Simulation summary

Crystal & System & Method & Remark & Result \\
\hline
gaseous Mo(iPrCp)2H & name: hydridobis(isopropylcyclopentadienyl)molybdenum & G0W0@ωB97X-D3(BJ)//ωB97X-D3(BJ) & not checked against measurements & binding energy of occupied level 13 counted down from the HOMO, degenerate levels counted once 12.9 eV; binding energy of occupied level 14 counted down from the HOMO, degenerate levels counted once 13.1 eV; binding energy of occupied level 15 counted down from the HOMO, degenerate levels counted once 13.4 eV; binding energy of occupied level 16 counted down from the HOMO, degenerate levels counted once 13.7 eV; binding energy of occupied level 17 counted down from the HOMO, degenerate levels counted once 13.9 eV; binding energy of occupied level 18 counted down from the HOMO, degenerate levels counted once 14.6 eV \\
gaseous Mo(cod) & name: (1,5-cyclooctadiene)molybdenum & G0W0@ωB97X-D3(BJ)//ωB97X-D3(BJ) & not checked against measurements & binding energy of occupied level 13 counted down from the HOMO, degenerate levels counted once 14.0 eV; binding energy of occupied level 14 counted down from the HOMO, degenerate levels counted once 14.4 eV; binding energy of occupied level 15 counted down from the HOMO, degenerate levels counted once 14.9 eV; binding energy of occupied level 16 counted down from the HOMO, degenerate levels counted once 15.8 eV; binding energy of occupied level 17 counted down from the HOMO, degenerate levels counted once 16.4 eV; binding energy of occupied level 18 counted down from the HOMO, degenerate levels counted once 17.4 eV \\
gaseous Y(MeCp) & name: (methylcyclopentadienyl)yttrium & G0W0@ωB97X-D3(BJ)//ωB97X-D3(BJ) & not checked against measurements; a ground state's spin is unsure & binding energy of occupied level 13 counted down from the HOMO, degenerate levels counted once 21.5 eV; binding energy of occupied level 14 counted down from the HOMO, degenerate levels counted once 22.5 eV; binding energy of occupied level 15 counted down from the HOMO, degenerate levels counted once 24.0 eV; binding energy of occupied level 16 counted down from the HOMO, degenerate levels counted once 27.0 eV; binding energy of occupied level 17 counted down from the HOMO, degenerate levels counted once 33.1 eV \\
gaseous CH2=CMeCOOMe & name: methyl methacrylate & G0W0@ωB97X-D3(BJ)//ωB97X-D3(BJ) & - & binding energy of occupied level 13 counted down from the HOMO, degenerate levels counted once 17.0 eV; binding energy of occupied level 14 counted down from the HOMO, degenerate levels counted once 18.5 eV \\
gaseous Si(vinyl)3 & name: trivinylsilicon & G0W0@ωB97X-D3(BJ)//ωB97X-D3(BJ) & not checked against measurements & binding energy of occupied level 13 counted down from the HOMO, degenerate levels counted once 19.5 eV; binding energy of occupied level 14 counted down from the HOMO, degenerate levels counted once 24.2 eV \\
gaseous Ti(OEt)3 & name: triethoxotitanium & G0W0@ωB97X-D3(BJ)//ωB97X-D3(BJ) & not checked against measurements & binding energy of occupied level 13 counted down from the HOMO, degenerate levels counted once 20.0 eV; binding energy of occupied level 14 counted down from the HOMO, degenerate levels counted once 20.1 eV; binding energy of occupied level 15 counted down from the HOMO, degenerate levels counted once 23.7 eV; binding energy of occupied level 16 counted down from the HOMO, degenerate levels counted once 29.8 eV \\
gaseous InMe(NEt2) & name: (diethylamido)(methyl)indium & G0W0@ωB97X-D3(BJ)//ωB97X-D3(BJ) & not checked against measurements & binding energy of occupied level 13 counted down from the HOMO, degenerate levels counted once 15.4 eV; binding energy of occupied level 14 counted down from the HOMO, degenerate levels counted once 15.7 eV; binding energy of occupied level 15 counted down from the HOMO, degenerate levels counted once 18.6 eV; binding energy of occupied level 16 counted down from the HOMO, degenerate levels counted once 20.2 eV; binding energy of occupied level 17 counted down from the HOMO, degenerate levels counted once 21.5 eV; binding energy of occupied level 18 counted down from the HOMO, degenerate levels counted once 22.4 eV \\
gaseous CF2Br & name: bromodifluoromethyl radical & G0W0@ωB97X-D3(BJ)//ωB97X-D3(BJ) & not checked against measurements & binding energy of occupied level 13 counted down from the HOMO, degenerate levels counted once 26.3 eV; binding energy of occupied level 14 counted down from the HOMO, degenerate levels counted once 38.8 eV; binding energy of occupied level 15 counted down from the HOMO, degenerate levels counted once 40.5 eV \\